Computed values

amorphous Ga-Zn oxide (Ga:Zn = 1:1), O atom (bonded to 3 Ga; 3.47 Å from the defect) at interstitial H (charge -1; as a hydroxyl; nearest metals Ga at 2.3 Å, Zn at 2.4 Å, Zn at 2.6 Å, Zn at 2.7 Å and Zn at 2.9 Å)
functional: LAK on r2SCAN geometries
remark: such values missed their lab check; a learned potential made the glass; metals trap two of the electrons
¹⁷O C_Q: 4.88 MHz

amorphous In-Ga-Zn-O (In:Ga:Zn = 2:3:1), O atom (bonded to 3 Ga; 2.49 Å from the defect) at interstitial H (charge -1; as H on metal; nearest metals Ga at 1.7 Å, In at 2.2 Å, Ga at 2.8 Å, Zn at 2.9 Å and In at 3.0 Å)
functional: HSE06 on r2SCAN geometries
remark: such values missed their lab check; a learned potential made the glass; usually not the lowest form at this charge; includes a lasting rearrangement of the glass
¹⁷O C_Q: 5.39 MHz

amorphous ternary oxide containing indium and zinc in a mole ratio of 1 to 1, O atom (bonded to 3 In and 1 Zn; 3.11 Å from the defect) at an O vacancy holding one H (charge +1; as H on metal; the missing O was bonded to 3 In and 1 Zn; nearest metals Zn at 1.8 Å, In at 2.2 Å, In at 2.3 Å, In at 2.8 Å and In at 2.9 Å)
functional: HSE06 on r2SCAN geometries
remark: such values missed their lab check; a learned potential made the glass
¹⁷O C_Q: -3.24 MHz

amorphous ternary oxide containing indium and zinc in a mole ratio of 1 to 5, O atom (bonded to 4 Zn; 3.36 Å from the defect) at an O vacancy with one H 4.0 Å away (charge -1; as H on metal; the missing O was bonded to 4 Zn; the metals nearest to the vacant site are In at 1.9 Å, Zn at 2.0 Å, Zn at 2.0 Å, Zn at 2.0 Å and In at 3.2 Å)
functional: DFT-r2SCAN
remark: such values missed their lab check; a learned potential made the glass; it may ionize in a larger cell; metals trap two of the electrons, and in HSE06 such forms are almost never as stable as charge +1
¹⁷O C_Q: -2.07 MHz
asymmetry η<sub>Q</sub> of the quadrupole coupling tensor: 0.69